Q: What does r2SCAN give for an O atom (bonded to 1 In, 1 Ga and 1 Zn; to 2 In, 1 Ga and 1 Zn without the defect; 1.93 Å from the defect) at an O vacancy with one H 3.2 Å away (charge -1; as H on metal; the missing O was bonded to 2 In, 1 Ga and 1 Zn; the metals nearest to the vacant site are Ga at 1.5 Å, In at 1.9 Å, In at 2.1 Å, Ga at 3.7 Å and In at 3.8 Å) in amorphous In-Ga-Zn-O (In:Ga:Zn = 4:1:1) (remark: such values missed their lab check; a learned potential made the glass; it may ionize in a larger cell; metals trap two of the electrons, and in HSE06 such forms are almost never as stable as charge +1; includes a lasting rearrangement of the glass)?
A: The nuclear quadrupole coupling constant C_Q of ¹⁷O is 5.76 MHz and the asymmetry parameter of the nuclear quadrupole interaction is 0.55.

Task: estimate the HSE06 ΔSCF on r2SCAN geometries result for Ga on Ge's site next to interstitial F in diamond-cubic Ge (space group Fd-3m) (at the measured lattice, charge 0, atom: F with 1 Ge at 1.86 Å and 1 Ga at 1.93 Å, part of the defect) (remark: such values missed their lab check, which had only other elements; one k-point can split like atoms by about 0.3 eV).
Answer: F 1s core-level shift with respect to the fluorine interstitial in the -1 charge state 3.39 eV

Task: estimate the r2SCAN+rVV10 result for the etch step (*Si)SiBr3 + HF(g) → *SiH + SiBr3F(g) (HF breaking the last Si-Si back bond) on (111)-oriented silicon in which every top surface atom carries one H atom (cell area 1.15 nm²).
Answer: length of the newly formed Si–H bond in the product 1.49 angstrom

Q: What does HISS give for H interstitial near the interface of a-Al2O3 and the (-201) face of β-phase Ga2O3 (0.2 Å into the β-Ga2O3 from interface 1, bonded to 1 O at charge +1, bonded to 3 Al at charge -1, Fermi level at the VBM of β-Ga2O3, against H2 molecules) (remark: one site in one model; its depth differs with its charge; not checked against measurements)?
A: The E_form(q = +1) is -4.16 eV.

Task: estimate the r2SCAN result for an O atom (bonded to 2 In and 2 Zn; 3.27 Å from the defect) at an O vacancy (charge +2; the missing O was bonded to 1 In and 3 Zn; nearest metals Zn at 2.2 Å, In at 2.2 Å, Zn at 2.3 Å, Zn at 2.3 Å and In at 2.8 Å) in amorphous In-Ga-Zn oxide (In:Ga:Zn = 5:1:3) (remark: not checked against measurements; a learned potential made the glass; without the cell's charged background, about 0.2 eV higher per unit of positive charge; with the core hole its sign may differ).
Answer: initial-state oxygen 1s core-electron binding energy minus its mean value in the film without defects 0.32 eV and O 1s binding energy shift without final-state effects, relative to the same atom in the absence of the defect 0.04 eV

Task: estimate the transition-state theory on r2SCAN+rVV10 with PBEsol's prefactor result for an adsorbed W monomer on a pseudomorphic Ag double layer on Pt(111) (remark: not checked against measurements; the slab's magnetism may be an artefact; the added element's arrangement is assumed; only a scale, as the barrier is under 3 kT).
Answer: Γ_hop per path in the easiest direction at 25 °C 5.7e+11 s⁻¹, Γ_hop per path in the easiest direction at 100 °C 6.8e+11 s⁻¹, Γ_hop per path in the easiest direction at 250 °C 8.3e+11 s⁻¹ and Γ_hop per path in the easiest direction at 400 °C 9.2e+11 s⁻¹

Q: What does HSE06 on r2SCAN geometries give for α-Ga2O3 (R-3c) with Nb on 3.12% of the Ga sites (1.3×10²¹ cm⁻³) (periodic array of neutral dopants, at the undoped r2SCAN lattice, no spin-orbit coupling) (remark: not checked against measurements)?
A: The average energy of the next-to-lowest minority-spin Nb d band within the conduction band, from the valence band edge is 7.69 eV, the E_bottom of the second-lowest minority-spin Nb d level in the CB measured from the VBM is 7.63 eV, the top of the second-lowest minority-spin d level of Nb in the conduction band relative to E_V is 7.73 eV, the occupation of the second-lowest resonant Nb d level in the conduction band, spin-minority channel is 0.0 % and the Nb share of the second-lowest minority-spin Nb d level in the conduction band is 62 %.

Task: estimate the DD-PBE0 on HSE06 geometries result for P substituting for Si next to P substituting for Si (P_Si–P_Si) in sinoite (Si2N2O) (charge -1, spin 1/2, about C1 symmetry, nucleus: O with 2 Si at 1.62 Å, 3.16 Å from the atom with the most spin) (remark: this charge is never the stable one).
Answer: isotropic hyperfine interaction with the oxygen-17 nucleus -15.3 MHz, anisotropic part b of the ¹⁷O hyperfine interaction (A∥ = a_iso + 2b) -3.46 MHz, C_Q(¹⁷O) -5.58 MHz and Voronoi spin population of the atom 0.038 electrons

Q: What does ωB97M-V//r2SCAN+rVV10 give for the reaction Pb* + 2 F* + HBr(g) → Pb vacancy + PbFBr(g) + HF(g) at a top Pb atom (originally bonded to 7 F) on β-PbF2(111) (1.35 nm² cell) (remark: r2SCAN+rVV10 missed its lab check on which materials etch; may include a rearrangement of the surface; the vacancy's form may be peculiar to r2SCAN+rVV10)?
A: The overall reaction energy per removed atom is 2.32 eV.

Task: estimate the rev-vdW-DF2 result for Ni(CH2CHCH2) adsorbate on delta-Ni2Si(100) indexed with b < a < c, Ni termination, precovered with SiCl at 8.6 nm⁻² (supercell area of 1.05 nm²) (remark: this method missed its lab check on clean surfaces; the layer rearranges into a lower form than its reference; it binds differently on the clean surface).
Answer: change in adsorption energy relative to the clean surface (positive = weaker binding) 1.88 eV

Task: estimate the LAK on r2SCAN geometries result for an O atom (bonded to 1 In, 1 Ga and 1 Zn; to 2 In and 1 Ga without the defect; 2.85 Å from the defect) at interstitial H (charge -1; as a hydroxyl; nearest metals Ga at 2.5 Å, In at 2.7 Å, In at 2.9 Å, In at 2.9 Å and In at 2.9 Å) in amorphous In-Ga-Zn-O (In:Ga:Zn = 10:1:1) (remark: such values missed their lab check; a learned potential made the glass; metals trap two of the electrons, and in HSE06 such forms are almost never as stable as charge +1).
Answer: nuclear quadrupole coupling constant C_Q of ¹⁷O -4.42 MHz

Task: estimate the rev-vdW-DF2//r2SCAN+rVV10 result for the etch step (*O)3Si(OH) + H2O(g) + H2O(g) → (*O)2Si(OH)2 + *OH + H2O(g) (H2O breaking the Si-O back bond, with a second H2O as the proton's relay) on amorphous SiO2 with 1.4 free OH per nm² (at the Si that starts bonded to O at 1.62, O at 1.63, O at 1.65 and O at 1.66 Å, whose 1.66 Å bond breaks, 1.45 nm² cell) (remark: not checked against measurements; one patch of a glass that a learned potential made; one site of one small amorphous model; the surface is metastable, as it has a lower form).
Answer: pre-reaction coadsorption energy of the two molecules (negative values indicate binding) -1.23 eV, relative energy of the separated products (separated reactants = 0) -1.47 eV, reaction energy before product desorption (relative to isolated reactants) -1.92 eV and desorption energy of the gas-phase product 0.46 eV

Task: estimate the PBEsol on HSE06 geometries result for Ga substituting for Al next to C substituting for N (Ga_Al–C_N) in wurtzite AlN (space group P63mc) (charge 0, spin 1/2, about C1 symmetry, nucleus: Al with 3 N at 1.88 to 1.91 Å and 1 C at 1.94 Å, 1.94 Å from the atom with the most spin) (remark: the isotropic part lacks core polarization).
Answer: ²⁷Al isotropic hyperfine coupling constant -17.0 MHz and b(²⁷Al) = (A_∥ − A_iso)/2 2.35 MHz

Task: estimate the ωB97M-V//ωB97X-D3(BJ) result for the gas-phase dissociation WO2(OtBu)2⁻ → WO2(OtBu)⁻ + OtBu (remark: not checked against measurements).
Answer: ΔE_diss(0 K) 3.56 eV

Task: estimate the RPBE//rev-vdW-DF2 result for the reaction AlH(CH3)2Cl* + NiCl* → Al(CH3)2Cl* + NiHCl* on the Al-terminated Ni2Al3(10-11) surface (remark: no saddle was found on the path).
Answer: barrier along the proposed path, relative to the separately adsorbed reactants 0.54 eV

Task: estimate the LAK on r2SCAN geometries result for a Ga atom (bonded to 5 O; to 4 O without the defect; 3.83 Å from the defect) at interstitial H (charge -1; as H on metal; nearest metals Zn at 1.6 Å, Zn at 1.7 Å, Zn at 2.8 Å, Zn at 2.8 Å and Ga at 3.0 Å) in amorphous In-Ga-Zn-O (In:Ga:Zn = 2:1:3) (remark: such values missed their lab check; a learned potential made the glass; usually not the lowest form at this charge).
Answer: gallium-71 quadrupolar coupling C_Q 14.6 MHz

Q: What does optB88-vdW//rev-vdW-DF2 give for the reaction CH2NH* → CH2N* + H* on Al/Cu-terminated η2-CuAl(001) (axes b < c < a) (remark: the same calculation in rev-vdW-DF2 missed its lab check)?
A: The forward barrier E_a,fwd, referenced to the adsorbed reactant is 1.88 eV and the saddle-point energy with respect to the gaseous reactant is -0.41 eV.

Q: What does harmonic transition-state theory on r2SCAN+rVV10//rev-vdW-DF2 give for the reaction Ru(C6H6)* → Ru* + C6H6* on Al-terminated RuAl(100) precovered with 9.3 Al per nm² (1.07 nm² cell) (remark: the same calculation in rev-vdW-DF2 missed its lab check on clean surfaces' barriers; only an estimate, as no saddle converged)?
A: The log10 of the forward rate coefficient in s⁻¹ at 200 °C is -3.5, the log10 of the forward rate coefficient in s⁻¹ at 300 °C is -0.5, the log10 of the forward rate coefficient in s⁻¹ at 400 °C is 1.6 and the base-10 logarithm of the per-site reverse rate constant in s⁻¹ at 300 °C and unit coverages is 10.1.

Task: estimate the LAK with a full core hole on r2SCAN geometries result for an O atom (neighbours Ga at 1.77 Å (which has 4 O), In at 2.01 Å (5 O)) in a-InGaZnO4 (cooling rate 3 K/ps) (sample 7, generated by quenching, no defect introduced, smeared by 1 eV, energy axis anchored to the peak position measured for ZnO) (remark: such values missed their lab check; a learned potential made the glass).
Answer: O K-edge absorption onset at a cross section of 0.25 Mb 530.63 eV, O K-edge XAS intensity-weighted average energy (IWAE, 528–548 eV) 538.23 eV, position of the 1st of 2 absorption peaks at the O K edge 533.3 eV and energy position of oxygen K-edge XANES peak 2 of 2 538.5 eV

Task: estimate the rev-vdW-DF2 result for the reaction MoH2Cp2* → MoHCp2* + H* on Si-terminated tetragonal MoSi2(112) precovered with 4.8 I per nm² (supercell area of 1.65 nm²) (remark: this method missed its lab check on clean surfaces' barriers; the surface itself rearranges; the layer rearranges into a higher form than its reference, and a lower one may exist).
Answer: forward barrier E_a,fwd, referenced to the adsorbed reactant 0.58 eV

Q: What does r2SCAN ΔSCF on r2SCAN+rVV10 geometries give for a surface Ga atom (bonded to 2 As, and to 2 O of the adsorbate; 0.3 Å below the adsorbate-free surface's top heavy atom) beside intact adsorbed RuO4 on clean GaAs(110) slab (adsorption density 0.74 nm⁻²) (remark: its lab check passed, but had no case like this; partly dissociated, with a bond stretched by over 18%; a bond of the surface opens)?
A: The E_B(Ga 2p3/2) − E_B(substrate Ga 2p3/2) is -0.03 eV, the initial-state contribution to the Ga 2p3/2 core-level shift relative to the substrate peak is -0.57 eV and the relaxation contribution to the Ga 2p3/2 chemical shift with respect to the substrate peak is 0.54 eV.

Q: What does r2SCAN give for a Zn atom (neighbours O at 1.92, 1.93, 1.98 and 2.08 Å; nearest metal Ga at 2.84 Å) in amorphous In-Ga-Zn-O (In:Ga:Zn = 2:3:1) (defect-free, melt-quenched sample 6) (remark: not checked against measurements; a learned potential made the glass)?
A: The initial-state zinc 1s core-electron binding energy minus its mean value in the film without defects is 0.14 eV.

Q: What does HSE06 ΔSCF on r2SCAN+rVV10 geometries give for a surface Zn atom (bonded to 4 O; 1.1 Å below the adsorbate-free surface's top heavy atom) beside the adsorbed product of the step OH* + tBuOH → OtBu* + H2O on hydroxylated wurtzite ZnO(0001), with 5.6 bridging OH per nm² (coverage 0.92 per nm²) (remark: the slab has an unscreened polarization field; the slab's own field lowers the top's lines by roughly 0.2 eV against the substrate's; its calibration, in a metal, may not carry over; the product may have lower forms)?
A: The Zn 2p3/2 binding energy (referenced to the vacuum level of the adsorbate-free surface, calibrated to one measured line) is 1024.63 eV.

Q: What does r2SCAN+rVV10 on rescaled r2SCAN geometries give for phosphorus trapped by the cobalt vacancy in CoSi2 (cobalt silicide) (space group Fm-3m) (P neighboring 8 Si, incl. Co vacancy formation, μ_P from PH3 with H2 as product, μ_Co from pure Co) (remark: not checked against measurements)?
A: The energy of solution ΔE_sol (ZPE not included) is 1.26 eV and the energy of dissolution (r2SCAN ZPVE included) is 1.07 eV.

Q: What does HSE06 give for Co substituting for Zn (Co_Zn) in ordered Mg0.5Zn0.5Se (space group P-4m2) (atomically ordered alloy, each species in equilibrium with its pure elemental phase) (remark: a hybrid suits this metal reservoir poorly; not checked against measurements)?
A: The formation energy with the Fermi level at midgap is 0.22 eV, the ground-state defect charge for E_F − E_V = E_g/2 is 0.00 e, the formation energy at the VBM for charge state 0 is 0.22 eV and the formation energy at the VBM for charge state -1 is 3.12 eV.

Q: What does RPBE give for a 4-atom Mg cluster on TiN(111) terminated by a complete NH layer at the positions of the next N layer (lowest-lying isomer found, unreacted with the support) (remark: the same calculation in r2SCAN+rVV10 missed its lab check; an idealized termination)?
A: The binding energy per atom relative to isolated adatoms (positive = bound) is 0.00 eV, the binding energy of one atom to the rest of the adsorbed cluster, relative to an isolated adatom (positive if bound) is -0.27 eV, the formation energy per atom relative to the bulk metal is 0.45 eV, the average energy per atom needed to remove all atoms of the cluster from the surface to vacuum as free atoms is 0.89 eV and the splitting energy into 2-atom + 2-atom adsorbed clusters is -0.29 eV.

Task: estimate the RPBE//rev-vdW-DF2 result for HCOOH* → HCOO* + H* on acac-precovered Ru(0001) (2.5 acac/nm²) (1.59 nm² cell, acac: acetylacetonate) (remark: the clean surface's cell may differ in width; the top lies below the separated reactants or products).
Answer: E_TS(covered) − E_TS(clean), both relative to the gas phase 0.24 eV

Q: What does ωB97M(2) with measured sublimation enthalpies give for the reaction Ni(CH2CHCH2)Cp(g) + 21 O3(g) → Ni(s) + 8 CO2(g) + 21 O2(g) + 5 H2O(g) (remark: the same calculation in ωB97M-V missed its lab check)?
A: The enthalpy of reaction at 298 K is -84.43 eV.

Task: estimate the PBE0-D3(BJ)/SMD//B3LYP-D4 result for the aqueous oxidation of the Ge-Si bond of Ge(OH)-Si at a corner of a ten-atom cage cut from silicon and capped with H, as on a (111) face, with Si elsewhere (a cluster model of SiGe) by H2O2 (3 additional explicit water molecules, 1 M etchant, stepwise oxidation, alternative to the lowest pathway found) (remark: this method missed its lab check; ωB97M-V's barriers for Ge and SiGe are far above those from measured etch rates).
Answer: largest free energy barrier at 25 °C measured from the reactants or any preceding minimum 84.9 kJ mol⁻¹

Task: estimate the B3LYP-D4/C-PCM result for TS2 of the aqueous Ge(OH)-OGeOH + HF + H3O⁺ reaction (Ge–O cleavage, cluster model of GeO) (3 further explicit waters, etchant at 1 mol/L, its parts already together, associative path; at this point: Ge-F forms, Ge-O breaks and H transfer).
Answer: Ge-O bond distance (bond to the leaving group) 1.834 angstrom, imaginary frequency magnitude 172 cm-1, bond-forming Ge–F distance 2.318 angstrom and bond angle between the attacking and departing groups 87 deg

Q: What does r2SCAN give for Er replacing B in cubic boron arsenide?
A: The nearest-neighbour Er–As distance, charge state +2 is 2.46 angstrom, the erbium displacement from the lattice site in the +2 charge state is 0.90 angstrom, the nearest-neighbour Er–As distance, charge state +1 is 2.49 angstrom, the erbium displacement from the lattice site in the +1 charge state is 0.87 angstrom, the nearest-neighbour Er–As distance, charge state 0 is 2.43 angstrom and the erbium displacement from the lattice site in the 0 charge state is 1.08 angstrom.

Task: estimate the DD-PBE0 on HSE06 geometries result for N substituting for O next to Li substituting for Mg (N_O–Li_Mg) in B1 MgO (charge 0, spin 1, approx. C2v).
Answer: N↑ − N↓ summed over all Li atoms 0.02 electrons, N↑ − N↓ summed over all Mg atoms 0.06 electrons, N↑ − N↓ summed over all N atoms 1.62 electrons and N↑ − N↓ summed over all O atoms 0.30 electrons